According to DFT (PBE), a neutral P self-interstitial (P_i) in GaP (I-4m2, #119) (+1.2% biaxial (001) strain, 32-atom supercell, P-rich conditions) has an E_form of 3.67 eV.
At the DFT (PBEsol) level, a neutral S vacancy in ZnIn2S4 (I41/amd) (28-atom cell, from the pure elements) shows an E_form of 2.60 eV.
At the DFT (PBEsol) level, the neutral F vacancy (VF) (site 6 of 8) in Ba3CdF8 (Pm, #6) (pure-element reservoirs, 24-atom supercell) shows an E_form of 5.59 eV.
According to optB88-vdW, the neutral Si vacancy (VSi) in beta-Si3N4 (supercell size: 42 atoms, chemical potential limit: Si-rich) (remark: doubtful: it includes the strain energy of another functional's geometry) has an E_form of 11.24 eV.
According to SevenNet-0 (machine-learned potential), a neutral Mo vacancy in MoGeSi (I4mm) (27-atom cell, from the pure elements) has an E_form of 1.93 eV.
At the SevenNet-l3i5+D3(BJ) (machine-learned potential) level, the neutral O vacancy (VO) in HfZrO4 (I41/a, #88) (pure-element reservoirs, 24-atom supercell) shows an E_form of 6.17 eV.
At the DFT (PBE) level, neutral H at an interstitial site (H_i) in orthorhombic LaTaO4 (pure-element reservoirs, 24-atom supercell) (remark: doubtful: it includes the strain energy of another functional's geometry) shows an E_form of 1.88 eV.
According to DFT (PBE), a neutral C self-interstitial (C_i) in Sc4C3N (Pm-3m, #221) (pure-element reservoirs, 32-atom supercell) (remark: doubtful: it includes the strain energy of another functional's geometry) has an E_form of -0.85 eV.